Relaxed structures from a DFT study of these cases:
- a 2-atom Zn cluster on Si(111), with one CH3 on each top Si atom
- a single Zn adatom on Si(111), with one CH3 on each top Si atom
- a 3-atom Zn cluster on Si(111), with one CH3 on each top Si atom
- a 4-atom Zn cluster on Si(111), with one CH3 on each top Si atom
- a 5-atom Zn cluster on Si(111), with one CH3 on each top Si atom
- a 6-atom Zn cluster on Si(111), with one CH3 on each top Si atom

They can include metastable forms and reference structures, such as a clean host or a free molecule. Learned potentials proposed many of the starting structures, and made any amorphous part.

A slab (C9H36Si54Zn4), relaxed in PBEsol with the first 27 atoms held:
103
Lattice="11.531 0 0 -5.7655 9.9861 0 0 0 29.4" pbc="T T F"
H 1.919 1.111 2
H 5.762 1.111 2
H 9.606 1.111 2
H -0.003 4.44 2
H 3.841 4.44 2
H 7.684 4.44 2
H -1.925 7.769 2
H 1.919 7.769 2
H 5.762 7.769 2
Si 1.919 1.111 3.496
Si 5.762 1.111 3.496
Si 9.606 1.111 3.496
Si -0.003 4.44 3.496
Si 3.841 4.44 3.496
Si 7.684 4.44 3.496
Si -1.925 7.769 3.496
Si 1.919 7.769 3.496
Si 5.762 7.769 3.496
Si 3.841 0.002 4.28
Si 7.684 0.002 4.28
Si 11.528 0.002 4.28
Si 1.919 3.33 4.28
Si 5.762 3.33 4.28
Si 9.606 3.33 4.28
Si -0.003 6.659 4.28
Si 3.841 6.659 4.28
Si 7.684 6.659 4.28
Si -0.002 0.001 6.624
Si 3.84 0.001 6.624
Si 7.685 0.001 6.624
Si 1.919 3.33 6.623
Si 5.762 3.33 6.624
Si 9.607 3.33 6.624
Si -0.003 6.657 6.624
Si 3.841 6.657 6.624
Si 7.685 6.658 6.625
Si -0.002 2.22 7.403
Si 3.84 2.22 7.403
Si 7.685 2.221 7.401
Si -1.925 5.549 7.406
Si 1.919 5.548 7.403
Si 5.763 5.549 7.406
Si -3.846 8.877 7.406
Si -0.003 8.877 7.401
Si 3.842 8.877 7.401
Si 0.001 2.221 9.749
Si 3.841 2.221 9.749
Si 7.686 2.221 9.746
Si 1.921 5.546 9.749
Si -0.002 8.877 9.746
Si 3.844 8.877 9.746
Si -1.923 5.549 9.754
Si 5.764 5.549 9.754
Si -3.845 8.877 9.754
Si 1.921 1.11 10.54
Si 5.764 1.111 10.527
Si 9.609 1.111 10.527
Si -0.001 4.439 10.539
Si 3.843 4.439 10.539
Si 7.686 4.438 10.54
Si -1.921 7.768 10.54
Si 1.921 7.767 10.527
Si 5.764 7.768 10.54
C 1.92 1.11 12.445
C 5.768 1.108 12.432
C 9.603 1.106 12.432
C -0.002 4.437 12.445
C 3.84 4.439 12.445
C 7.684 4.43 12.447
C -1.917 7.77 12.447
C 1.918 7.773 12.433
C 5.756 7.773 12.447
H 2.561 0.305 12.838
H 6.417 0.306 12.82
H 10.241 0.3 12.828
H 4.754 0.947 12.833
H 8.583 0.946 12.817
H 0.902 0.957 12.837
H 2.296 2.067 12.839
H 6.142 2.065 12.829
H 9.972 2.062 12.836
H 0.639 3.632 12.838
H 4.481 3.635 12.839
H 8.325 3.623 12.837
H -1.021 4.282 12.835
H 2.822 4.286 12.835
H 6.665 4.274 12.836
H 0.372 5.395 12.84
H 4.215 5.397 12.838
H 8.058 5.386 12.846
H -1.275 6.965 12.839
H 2.562 6.975 12.836
H 6.395 6.969 12.845
H -2.933 7.618 12.842
H 0.9 7.62 12.826
H 4.736 7.621 12.834
H -1.539 8.728 12.838
H 2.288 8.736 12.821
H 6.13 8.732 12.839
Zn 7.681 1.516 15.803
Zn 0.637 9.248 15.805
Zn 3.229 9.267 15.792
Zn 7.704 0.015 17.935

A slab (C9H36Si54Zn4), relaxed in rev-vdW-DF2 with the first 27 atoms held:
103
Lattice="11.531 0 0 -5.7655 9.9861 0 0 0 29.4" pbc="T T F"
H 1.919 1.111 2
H 5.762 1.111 2
H 9.606 1.111 2
H -0.003 4.44 2
H 3.841 4.44 2
H 7.684 4.44 2
H -1.925 7.769 2
H 1.919 7.769 2
H 5.762 7.769 2
Si 1.919 1.111 3.496
Si 5.762 1.111 3.496
Si 9.606 1.111 3.496
Si -0.003 4.44 3.496
Si 3.841 4.44 3.496
Si 7.684 4.44 3.496
Si -1.925 7.769 3.496
Si 1.919 7.769 3.496
Si 5.762 7.769 3.496
Si 3.841 0.002 4.28
Si 7.684 0.002 4.28
Si 11.528 0.002 4.28
Si 1.919 3.33 4.28
Si 5.762 3.33 4.28
Si 9.606 3.33 4.28
Si -0.003 6.659 4.28
Si 3.841 6.659 4.28
Si 7.684 6.659 4.28
Si 3.84 0.002 6.636
Si 7.684 0.002 6.636
Si 11.529 0.002 6.636
Si 1.919 3.33 6.635
Si 5.762 3.331 6.636
Si 9.607 3.331 6.636
Si -0.003 6.658 6.636
Si 3.841 6.658 6.636
Si 7.684 6.659 6.637
Si -0.002 2.221 7.427
Si 3.84 2.221 7.428
Si 7.684 2.222 7.426
Si -1.925 5.55 7.43
Si 1.919 5.548 7.427
Si 5.763 5.55 7.43
Si -3.847 8.878 7.43
Si -0.004 8.878 7.426
Si 3.841 8.878 7.426
Si -0.001 2.221 9.784
Si 3.839 2.222 9.784
Si 7.685 2.222 9.782
Si -1.925 5.549 9.788
Si 1.919 5.547 9.784
Si 5.763 5.55 9.788
Si -3.846 8.878 9.788
Si -0.004 8.878 9.782
Si 3.842 8.877 9.781
Si 1.92 1.111 10.582
Si 5.762 1.112 10.571
Si 9.607 1.111 10.571
Si -0.003 4.439 10.581
Si 3.841 4.44 10.582
Si 7.684 4.439 10.583
Si -1.924 7.769 10.583
Si 1.919 7.768 10.571
Si 5.762 7.769 10.583
C 1.92 1.111 12.499
C 5.764 1.111 12.486
C 9.605 1.109 12.486
C -0.004 4.437 12.498
C 3.839 4.441 12.499
C 7.684 4.435 12.5
C -1.92 7.771 12.5
C 1.917 7.77 12.486
C 5.758 7.771 12.5
H 2.548 0.3 12.892
H 6.4 0.303 12.877
H 10.234 0.299 12.882
H 0.903 0.973 12.893
H 4.75 0.965 12.886
H 8.587 0.964 12.876
H 2.309 2.061 12.893
H 6.15 2.062 12.882
H 9.986 2.06 12.887
H 0.625 3.626 12.891
H 4.468 3.629 12.893
H 8.313 3.623 12.892
H -1.021 4.297 12.89
H 2.822 4.302 12.891
H 6.666 4.294 12.892
H 0.384 5.387 12.892
H 4.227 5.391 12.892
H 8.071 5.385 12.896
H -1.29 6.96 12.894
H 2.55 6.965 12.887
H 6.386 6.961 12.896
H -2.936 7.632 12.896
H 0.901 7.629 12.881
H 4.739 7.632 12.891
H -1.531 8.721 12.892
H 2.299 8.725 12.877
H 6.144 8.723 12.894
Zn 7.697 1.584 15.875
Zn 0.552 9.185 15.875
Zn 3.304 9.183 15.876
Zn 1.929 9.981 18.121

A slab (C9H36Si54Zn5), relaxed in r2SCAN+rVV10 with the first 27 atoms held:
104
Lattice="11.531 0 0 -5.7655 9.9861 0 0 0 29.4" pbc="T T F"
H 1.919 1.111 2
H 5.762 1.111 2
H 9.606 1.111 2
H -0.003 4.44 2
H 3.841 4.44 2
H 7.684 4.44 2
H -1.925 7.769 2
H 1.919 7.769 2
H 5.762 7.769 2
Si 1.919 1.111 3.496
Si 5.762 1.111 3.496
Si 9.606 1.111 3.496
Si -0.003 4.44 3.496
Si 3.841 4.44 3.496
Si 7.684 4.44 3.496
Si -1.925 7.769 3.496
Si 1.919 7.769 3.496
Si 5.762 7.769 3.496
Si 3.841 0.002 4.28
Si 7.684 0.002 4.28
Si 11.528 0.002 4.28
Si 1.919 3.33 4.28
Si 5.762 3.33 4.28
Si 9.606 3.33 4.28
Si -0.003 6.659 4.28
Si 3.841 6.659 4.28
Si 7.684 6.659 4.28
Si 3.837 0.003 6.634
Si 7.679 0.003 6.634
Si 11.525 0.002 6.634
Si 1.916 3.331 6.633
Si 5.758 3.331 6.633
Si 9.603 3.333 6.635
Si -0.007 6.659 6.635
Si 3.836 6.657 6.634
Si 7.681 6.659 6.635
Si -0.007 2.224 7.419
Si 3.835 2.223 7.422
Si 7.679 2.224 7.418
Si 1.912 5.55 7.423
Si -1.93 5.552 7.425
Si 5.757 5.55 7.422
Si -3.851 8.88 7.421
Si -0.01 8.879 7.421
Si 3.834 8.878 7.413
Si -0.005 2.228 9.773
Si 3.834 2.227 9.777
Si 7.675 2.229 9.772
Si 1.911 5.549 9.779
Si 5.755 5.55 9.777
Si -1.932 5.555 9.781
Si -3.852 8.881 9.776
Si -0.011 8.881 9.777
Si 3.833 8.876 9.765
Si 9.598 1.113 10.539
Si 1.911 1.115 10.564
Si 5.754 1.116 10.561
Si -0.014 4.444 10.573
Si 3.832 4.444 10.573
Si 7.676 4.446 10.571
Si -1.934 7.775 10.575
Si 1.909 7.77 10.56
Si 5.753 7.772 10.556
C 9.593 1.103 12.449
C 1.901 1.112 12.47
C 5.76 1.11 12.468
C -0.024 4.43 12.479
C 3.824 4.442 12.479
C 7.664 4.439 12.478
C -1.94 7.776 12.482
C 1.908 7.773 12.468
C 5.739 7.784 12.463
H 6.376 0.289 12.845
H 10.236 0.304 12.828
H 8.58 0.942 12.829
H 9.958 2.054 12.844
H 6.157 8.721 12.841
H 2.5 0.289 12.868
H 0.883 0.998 12.851
H 4.754 0.979 12.87
H 2.301 2.044 12.874
H 6.164 2.042 12.868
H 0.582 3.61 12.87
H 4.427 3.622 12.873
H 8.27 3.62 12.872
H -1.04 4.309 12.862
H 2.809 4.327 12.865
H 6.651 4.318 12.863
H 0.375 5.363 12.883
H 4.229 5.375 12.874
H 8.066 5.373 12.876
H -1.341 6.953 12.876
H 2.509 6.955 12.869
H 6.335 6.968 12.875
H -2.955 7.668 12.871
H 0.895 7.67 12.86
H 4.723 7.688 12.853
H -1.529 8.707 12.876
H 2.321 8.71 12.852
Zn -0.4 1.826 15.619
Zn 8.159 1.927 15.63
Zn 3.812 9.557 15.586
Zn -5.004 9.369 15.692
Zn 1.09 9.537 15.679

A slab (C9H36Si54Zn5), relaxed in r2SCAN+rVV10 with the first 27 atoms held:
104
Lattice="11.531 0 0 -5.7655 9.9861 0 0 0 29.4" pbc="T T F"
H 1.919 1.111 2
H 5.762 1.111 2
H 9.606 1.111 2
H -0.003 4.44 2
H 3.841 4.44 2
H 7.684 4.44 2
H -1.925 7.769 2
H 1.919 7.769 2
H 5.762 7.769 2
Si 1.919 1.111 3.496
Si 5.762 1.111 3.496
Si 9.606 1.111 3.496
Si -0.003 4.44 3.496
Si 3.841 4.44 3.496
Si 7.684 4.44 3.496
Si -1.925 7.769 3.496
Si 1.919 7.769 3.496
Si 5.762 7.769 3.496
Si 3.841 0.002 4.28
Si 7.684 0.002 4.28
Si 11.528 0.002 4.28
Si 1.919 3.33 4.28
Si 5.762 3.33 4.28
Si 9.606 3.33 4.28
Si -0.003 6.659 4.28
Si 3.841 6.659 4.28
Si 7.684 6.659 4.28
Si 3.837 0.003 6.633
Si 7.681 0.002 6.633
Si 11.524 0.001 6.632
Si 1.916 3.331 6.633
Si 5.759 3.332 6.633
Si 9.602 3.331 6.632
Si -0.006 6.661 6.632
Si 3.838 6.66 6.633
Si 7.68 6.66 6.632
Si -0.009 2.222 7.421
Si 3.836 2.223 7.426
Si 7.678 2.222 7.425
Si -1.931 5.552 7.42
Si 1.914 5.552 7.424
Si 5.756 5.552 7.428
Si -3.853 8.88 7.425
Si -0.008 8.881 7.426
Si 3.835 8.88 7.429
Si -0.009 2.219 9.772
Si 3.838 2.226 9.778
Si 7.677 2.222 9.777
Si -1.934 5.556 9.771
Si 1.917 5.556 9.777
Si 5.756 5.556 9.781
Si -3.854 8.882 9.778
Si -0.007 8.883 9.779
Si 3.836 8.88 9.783
Si 1.914 1.117 10.569
Si 5.754 1.116 10.581
Si 9.596 1.115 10.574
Si -0.012 4.443 10.553
Si 3.833 4.444 10.578
Si 7.676 4.442 10.57
Si -1.933 7.775 10.571
Si 1.91 7.773 10.581
Si 5.756 7.774 10.585
C 1.892 1.116 12.474
C 5.744 1.114 12.485
C 9.589 1.122 12.48
C -0.035 4.436 12.464
C 3.818 4.439 12.483
C 7.675 4.448 12.476
C -1.943 7.764 12.476
C 1.895 7.76 12.486
C 5.747 7.773 12.49
H 0.871 0.988 12.843
H -1.06 4.333 12.829
H 2.496 0.304 12.883
H 6.353 0.298 12.88
H 10.193 0.304 12.88
H 4.731 0.992 12.872
H 8.577 1.015 12.875
H 2.278 2.055 12.877
H 6.142 2.051 12.88
H 9.999 2.058 12.867
H 0.558 3.605 12.856
H 4.413 3.615 12.882
H 8.279 3.63 12.877
H 2.8 4.327 12.865
H 6.665 4.343 12.876
H 0.378 5.367 12.862
H 4.222 5.37 12.885
H 8.085 5.386 12.857
H -1.349 6.932 12.863
H 2.496 6.938 12.879
H 6.361 6.962 12.888
H 0.878 7.643 12.869
H 4.734 7.645 12.876
H -2.958 7.66 12.864
H -1.523 8.685 12.884
H 2.296 8.691 12.891
H 6.138 8.712 12.887
Zn 0.175 1.502 15.605
Zn -1.213 3.794 15.596
Zn 1.551 3.802 15.639
Zn -2.735 6.004 15.642
Zn -0.063 6.315 15.624

A slab (C9H36Si54Zn5), relaxed in r2SCAN+rVV10 with the first 27 atoms held:
104
Lattice="11.531 0 0 -5.7655 9.9861 0 0 0 29.4" pbc="T T F"
H 1.919 1.111 2
H 5.762 1.111 2
H 9.606 1.111 2
H -0.003 4.44 2
H 3.841 4.44 2
H 7.684 4.44 2
H -1.925 7.769 2
H 1.919 7.769 2
H 5.762 7.769 2
Si 1.919 1.111 3.496
Si 5.762 1.111 3.496
Si 9.606 1.111 3.496
Si -0.003 4.44 3.496
Si 3.841 4.44 3.496
Si 7.684 4.44 3.496
Si -1.925 7.769 3.496
Si 1.919 7.769 3.496
Si 5.762 7.769 3.496
Si 3.841 0.002 4.28
Si 7.684 0.002 4.28
Si 11.528 0.002 4.28
Si 1.919 3.33 4.28
Si 5.762 3.33 4.28
Si 9.606 3.33 4.28
Si -0.003 6.659 4.28
Si 3.841 6.659 4.28
Si 7.684 6.659 4.28
Si 3.837 0.004 6.634
Si 7.682 0.003 6.633
Si 11.523 0.003 6.633
Si 1.916 3.332 6.635
Si 5.758 3.332 6.635
Si 9.602 3.329 6.633
Si -0.005 6.662 6.633
Si 3.837 6.662 6.633
Si 7.679 6.662 6.633
Si -0.008 2.223 7.424
Si 3.835 2.223 7.429
Si 7.677 2.223 7.424
Si -1.931 5.552 7.413
Si 1.915 5.553 7.423
Si 5.755 5.553 7.423
Si -3.853 8.883 7.423
Si -0.008 8.882 7.423
Si 3.835 8.881 7.427
Si -0.008 2.224 9.778
Si 3.834 2.225 9.785
Si 7.676 2.223 9.778
Si -1.931 5.553 9.764
Si 1.918 5.558 9.777
Si 5.752 5.558 9.777
Si -3.856 8.887 9.776
Si -0.004 8.886 9.777
Si 3.835 8.884 9.783
Si -1.933 7.774 10.548
Si 1.91 1.118 10.581
Si 5.753 1.117 10.581
Si 9.598 1.119 10.572
Si -0.01 4.449 10.554
Si 3.832 4.445 10.578
Si 7.674 4.448 10.554
Si 1.91 7.775 10.576
Si 5.754 7.775 10.576
C 1.898 1.114 12.487
C 5.75 1.107 12.488
C 9.589 1.126 12.479
C -0.024 4.448 12.461
C 3.827 4.444 12.484
C 7.678 4.448 12.46
C -1.945 7.762 12.455
C 1.896 7.771 12.482
C 5.752 7.774 12.482
H 8.306 3.639 12.842
H -1.044 4.327 12.836
H -1.332 6.943 12.841
H -2.963 7.635 12.831
H 2.502 0.296 12.884
H 6.366 0.295 12.878
H 10.209 0.323 12.883
H 0.884 0.999 12.873
H 4.738 0.977 12.877
H 8.578 0.999 12.869
H 2.301 2.049 12.883
H 6.143 2.046 12.885
H 9.981 2.071 12.864
H 0.578 3.627 12.856
H 4.444 3.632 12.875
H 2.816 4.315 12.873
H 6.674 4.307 12.864
H 0.373 5.38 12.868
H 4.221 5.383 12.877
H 8.066 5.39 12.855
H 2.5 6.952 12.879
H 6.368 6.963 12.875
H 4.741 7.645 12.873
H 0.88 7.652 12.865
H -1.552 8.699 12.855
H 2.294 8.706 12.881
H 6.146 8.713 12.875
Zn -1.951 5.31 15.525
Zn 8.301 2.946 15.635
Zn -0.531 3.033 15.646
Zn -3.354 7.596 15.663
Zn -0.645 7.658 15.673

A slab (C9H36Si54Zn5), relaxed in r2SCAN+rVV10 with the first 27 atoms held:
104
Lattice="11.531 0 0 -5.7655 9.9861 0 0 0 29.4" pbc="T T F"
H 1.919 1.111 2
H 5.762 1.111 2
H 9.606 1.111 2
H -0.003 4.44 2
H 3.841 4.44 2
H 7.684 4.44 2
H -1.925 7.769 2
H 1.919 7.769 2
H 5.762 7.769 2
Si 1.919 1.111 3.496
Si 5.762 1.111 3.496
Si 9.606 1.111 3.496
Si -0.003 4.44 3.496
Si 3.841 4.44 3.496
Si 7.684 4.44 3.496
Si -1.925 7.769 3.496
Si 1.919 7.769 3.496
Si 5.762 7.769 3.496
Si 3.841 0.002 4.28
Si 7.684 0.002 4.28
Si 11.528 0.002 4.28
Si 1.919 3.33 4.28
Si 5.762 3.33 4.28
Si 9.606 3.33 4.28
Si -0.003 6.659 4.28
Si 3.841 6.659 4.28
Si 7.684 6.659 4.28
Si 3.838 0.003 6.632
Si 7.682 0.004 6.631
Si 11.525 0.002 6.631
Si 1.916 3.331 6.631
Si 5.759 3.331 6.632
Si 9.603 3.33 6.631
Si -0.005 6.661 6.631
Si 3.839 6.661 6.631
Si 7.681 6.66 6.631
Si -0.007 2.221 7.419
Si 3.836 2.223 7.423
Si 7.68 2.223 7.424
Si -1.931 5.551 7.417
Si 1.916 5.552 7.418
Si 5.758 5.551 7.421
Si -3.851 8.881 7.42
Si -0.006 8.881 7.421
Si 3.835 8.881 7.423
Si -0.008 2.221 9.77
Si 3.835 2.224 9.776
Si 7.68 2.225 9.777
Si -1.93 5.552 9.765
Si 1.917 5.555 9.768
Si 5.757 5.55 9.773
Si -3.852 8.883 9.771
Si -0.005 8.885 9.772
Si 3.833 8.884 9.776
Si -0.008 4.444 10.55
Si 1.911 1.115 10.57
Si 5.756 1.117 10.572
Si 9.6 1.118 10.573
Si 3.832 4.444 10.571
Si 7.679 4.447 10.57
Si -1.929 7.773 10.556
Si 1.911 7.772 10.571
Si 5.754 7.771 10.56
C 1.9 1.108 12.476
C 5.746 1.11 12.477
C 9.594 1.122 12.479
C -0.02 4.446 12.453
C 3.821 4.443 12.476
C 7.674 4.451 12.476
C -1.943 7.763 12.462
C 1.899 7.764 12.478
C 5.75 7.769 12.467
H -1.037 4.345 12.837
H 0.39 5.378 12.847
H -2.964 7.635 12.832
H 2.506 0.287 12.866
H 6.356 0.294 12.869
H 10.205 0.311 12.878
H 0.887 0.989 12.863
H 4.732 0.986 12.862
H 8.581 1.001 12.867
H 2.303 2.041 12.876
H 6.143 2.046 12.873
H 9.99 2.063 12.868
H 0.573 3.624 12.858
H 4.43 3.627 12.871
H 8.281 3.635 12.875
H 2.807 4.321 12.862
H 6.662 4.338 12.869
H 4.219 5.379 12.871
H 8.082 5.386 12.867
H -1.338 6.945 12.86
H 2.502 6.943 12.87
H 6.366 6.954 12.856
H 0.883 7.646 12.862
H 4.741 7.646 12.863
H -1.553 8.698 12.869
H 2.301 8.697 12.877
H 6.149 8.709 12.855
Zn -3.962 8.277 15.551
Zn -1.322 3.844 15.859
Zn 0.256 5.879 15.932
Zn -2.292 6.263 15.858
Zn -1.209 5.304 18.006

A slab (C9H36Si54Zn5), relaxed in r2SCAN+rVV10 with the first 27 atoms held:
104
Lattice="11.531 0 0 -5.7655 9.9861 0 0 0 29.4" pbc="T T F"
H 1.919 1.111 2
H 5.762 1.111 2
H 9.606 1.111 2
H -0.003 4.44 2
H 3.841 4.44 2
H 7.684 4.44 2
H -1.925 7.769 2
H 1.919 7.769 2
H 5.762 7.769 2
Si 1.919 1.111 3.496
Si 5.762 1.111 3.496
Si 9.606 1.111 3.496
Si -0.003 4.44 3.496
Si 3.841 4.44 3.496
Si 7.684 4.44 3.496
Si -1.925 7.769 3.496
Si 1.919 7.769 3.496
Si 5.762 7.769 3.496
Si 3.841 0.002 4.28
Si 7.684 0.002 4.28
Si 11.528 0.002 4.28
Si 1.919 3.33 4.28
Si 5.762 3.33 4.28
Si 9.606 3.33 4.28
Si -0.003 6.659 4.28
Si 3.841 6.659 4.28
Si 7.684 6.659 4.28
Si -0.003 0.004 6.627
Si 3.839 0.004 6.628
Si 7.686 0.004 6.627
Si 1.919 3.328 6.628
Si 5.762 3.331 6.63
Si 9.606 3.329 6.628
Si -0.003 6.658 6.627
Si 3.842 6.659 6.629
Si 7.683 6.659 6.629
Si -0.003 2.221 7.416
Si 3.841 2.221 7.417
Si 7.684 2.221 7.416
Si -1.926 5.548 7.409
Si 1.919 5.547 7.408
Si 5.763 5.549 7.416
Si -3.849 8.879 7.411
Si -0.003 8.88 7.402
Si 3.843 8.879 7.409
Si -0.003 8.885 9.747
Si -0.004 2.22 9.768
Si 3.84 2.222 9.768
Si 7.685 2.223 9.768
Si -1.926 5.545 9.757
Si 1.92 5.543 9.756
Si 5.763 5.55 9.767
Si -3.851 8.881 9.761
Si 3.848 8.882 9.758
Si -1.923 7.769 10.524
Si 1.92 7.768 10.518
Si 1.919 1.112 10.559
Si 5.763 1.111 10.555
Si 9.605 1.111 10.558
Si -0.004 4.441 10.552
Si 3.842 4.441 10.558
Si 7.685 4.442 10.56
Si 5.763 7.768 10.559
C -1.913 7.77 12.431
C 1.915 7.771 12.425
C 1.921 1.11 12.464
C 5.763 1.094 12.463
C 9.604 1.101 12.464
C 3.832 4.45 12.464
C 7.689 4.442 12.466
C -0.007 4.451 12.459
C 5.763 7.774 12.466
H 6.377 0.275 12.844
H 0.406 5.387 12.845
H -1.3 6.95 12.813
H 2.537 6.962 12.815
H -2.924 7.648 12.827
H 0.899 7.637 12.805
H -1.507 8.71 12.815
H 2.304 8.718 12.808
H 2.528 0.291 12.856
H 10.205 0.276 12.852
H 0.911 0.993 12.86
H 4.753 0.966 12.858
H 8.591 0.986 12.856
H 2.329 2.043 12.857
H 6.165 2.025 12.867
H 10.012 2.03 12.865
H 0.595 3.634 12.862
H 4.437 3.635 12.866
H 8.293 3.621 12.857
H -1.02 4.347 12.852
H 2.818 4.335 12.852
H 6.678 4.331 12.86
H 4.232 5.387 12.856
H 8.1 5.373 12.861
H 6.368 6.957 12.863
H 4.751 7.66 12.861
H 6.168 8.71 12.855
Zn 0.213 8.693 15.437
Zn 1.575 6.195 15.538
Zn -1.419 6.358 15.61
Zn 2.852 8.519 15.696
Zn -2.443 8.815 15.65

A slab (C9H36Si54Zn5), relaxed in r2SCAN+rVV10 with the first 27 atoms held:
104
Lattice="11.531 0 0 -5.7655 9.9861 0 0 0 29.4" pbc="T T F"
H 1.919 1.111 2
H 5.762 1.111 2
H 9.606 1.111 2
H -0.003 4.44 2
H 3.841 4.44 2
H 7.684 4.44 2
H -1.925 7.769 2
H 1.919 7.769 2
H 5.762 7.769 2
Si 1.919 1.111 3.496
Si 5.762 1.111 3.496
Si 9.606 1.111 3.496
Si -0.003 4.44 3.496
Si 3.841 4.44 3.496
Si 7.684 4.44 3.496
Si -1.925 7.769 3.496
Si 1.919 7.769 3.496
Si 5.762 7.769 3.496
Si 3.841 0.002 4.28
Si 7.684 0.002 4.28
Si 11.528 0.002 4.28
Si 1.919 3.33 4.28
Si 5.762 3.33 4.28
Si 9.606 3.33 4.28
Si -0.003 6.659 4.28
Si 3.841 6.659 4.28
Si 7.684 6.659 4.28
Si 3.84 0.001 6.629
Si 7.684 0.001 6.629
Si 11.526 0 6.628
Si 1.919 3.33 6.629
Si 5.762 3.331 6.629
Si 9.604 3.329 6.628
Si -0.004 6.66 6.628
Si 3.84 6.659 6.629
Si 7.682 6.659 6.628
Si -0.004 2.22 7.407
Si 3.841 2.22 7.412
Si 7.683 2.22 7.412
Si -1.926 5.549 7.407
Si 1.918 5.549 7.41
Si 5.761 5.55 7.414
Si -3.848 8.878 7.411
Si -0.003 8.878 7.412
Si 3.839 8.877 7.415
Si -0.005 2.215 9.756
Si 3.843 2.221 9.761
Si 7.682 2.218 9.761
Si -1.93 5.551 9.755
Si 1.922 5.551 9.76
Si 5.761 5.551 9.765
Si -3.849 8.877 9.761
Si -0.002 8.879 9.762
Si 3.841 8.875 9.767
Si 1.921 1.112 10.543
Si 9.604 1.11 10.55
Si -0.005 4.438 10.529
Si 7.683 4.437 10.546
Si -1.926 7.77 10.544
Si 5.761 1.11 10.556
Si 3.841 4.439 10.553
Si 1.917 7.767 10.555
Si 5.763 7.769 10.56
C 1.903 1.113 12.449
C -0.024 4.434 12.441
C 5.756 1.11 12.461
C 9.601 1.118 12.456
C 3.829 4.436 12.458
C 7.686 4.444 12.453
C -1.93 7.761 12.45
C 1.907 7.757 12.461
C 5.759 7.769 12.466
H 0.883 0.985 12.819
H 4.743 0.99 12.849
H 10.009 2.055 12.843
H 0.567 3.602 12.835
H -1.05 4.332 12.807
H 2.811 4.323 12.84
H 0.389 5.364 12.839
H 8.094 5.383 12.834
H -1.333 6.932 12.837
H 0.891 7.641 12.845
H -2.945 7.653 12.84
H 2.507 0.301 12.859
H 6.364 0.294 12.856
H 10.205 0.302 12.857
H 8.589 1.009 12.851
H 6.156 2.046 12.855
H 2.29 2.052 12.851
H 4.424 3.613 12.857
H 8.291 3.628 12.853
H 6.676 4.337 12.853
H 4.233 5.367 12.859
H 2.508 6.934 12.854
H 6.372 6.958 12.864
H 4.747 7.643 12.854
H -1.513 8.684 12.858
H 2.31 8.687 12.866
H 6.152 8.708 12.862
Zn 0.214 1.551 15.58
Zn -1.177 3.844 15.58
Zn 1.604 3.846 15.621
Zn -2.673 6.074 15.615
Zn -0.003 6.375 15.607

A slab (C9H36Si54Zn5), relaxed in r2SCAN+rVV10 with the first 27 atoms held:
104
Lattice="11.531 0 0 -5.7655 9.9861 0 0 0 29.4" pbc="T T F"
H 1.919 1.111 2
H 5.762 1.111 2
H 9.606 1.111 2
H -0.003 4.44 2
H 3.841 4.44 2
H 7.684 4.44 2
H -1.925 7.769 2
H 1.919 7.769 2
H 5.762 7.769 2
Si 1.919 1.111 3.496
Si 5.762 1.111 3.496
Si 9.606 1.111 3.496
Si -0.003 4.44 3.496
Si 3.841 4.44 3.496
Si 7.684 4.44 3.496
Si -1.925 7.769 3.496
Si 1.919 7.769 3.496
Si 5.762 7.769 3.496
Si 3.841 0.002 4.28
Si 7.684 0.002 4.28
Si 11.528 0.002 4.28
Si 1.919 3.33 4.28
Si 5.762 3.33 4.28
Si 9.606 3.33 4.28
Si -0.003 6.659 4.28
Si 3.841 6.659 4.28
Si 7.684 6.659 4.28
Si 3.841 0.002 6.627
Si 7.685 0.002 6.627
Si 11.527 0 6.626
Si 1.92 3.329 6.627
Si 5.763 3.329 6.627
Si 9.606 3.329 6.626
Si -0.002 6.659 6.626
Si 3.842 6.66 6.626
Si 7.683 6.659 6.626
Si -0.002 2.218 7.408
Si 3.841 2.22 7.413
Si 7.685 2.22 7.414
Si -1.925 5.549 7.406
Si 1.921 5.55 7.407
Si 5.763 5.548 7.411
Si -3.846 8.878 7.409
Si -0.002 8.878 7.411
Si 3.841 8.878 7.413
Si -0.002 2.216 9.755
Si 3.842 2.219 9.762
Si 7.686 2.22 9.763
Si -1.924 5.547 9.751
Si 1.924 5.549 9.754
Si 5.763 5.545 9.759
Si -3.846 8.877 9.756
Si 0.002 8.879 9.759
Si 3.84 8.878 9.763
Si 0.001 4.437 10.529
Si -1.921 7.767 10.537
Si 5.763 7.765 10.543
Si 1.92 1.109 10.55
Si 5.764 1.11 10.553
Si 9.609 1.111 10.554
Si 3.841 4.438 10.552
Si 7.688 4.44 10.551
Si 1.92 7.765 10.553
C -0.004 4.443 12.432
C -1.927 7.76 12.444
C 1.917 1.106 12.458
C 5.763 1.107 12.46
C 9.611 1.118 12.461
C 3.838 4.441 12.458
C 7.691 4.446 12.458
C 1.915 7.761 12.46
C 5.768 7.767 12.45
H 2.523 0.284 12.845
H 6.371 0.289 12.85
H 0.905 0.989 12.849
H 4.75 0.989 12.849
H 10.013 2.057 12.848
H 0.593 3.624 12.838
H -1.02 4.34 12.82
H 2.825 4.323 12.849
H 0.403 5.377 12.825
H 4.241 5.377 12.849
H 8.103 5.379 12.848
H -1.323 6.941 12.84
H 6.382 6.952 12.838
H -2.946 7.635 12.82
H 0.902 7.645 12.849
H -1.533 8.695 12.848
H 6.174 8.707 12.833
H 10.221 0.304 12.857
H 8.599 1.001 12.854
H 2.324 2.038 12.855
H 6.166 2.042 12.853
H 4.446 3.624 12.851
H 8.297 3.628 12.853
H 6.68 4.334 12.854
H 2.519 6.94 12.85
H 4.76 7.65 12.851
H 2.321 8.694 12.855
Zn -3.942 8.393 15.523
Zn -1.39 3.992 15.795
Zn 0.293 5.921 15.878
Zn -2.226 6.435 15.863
Zn -1.144 5.383 17.954
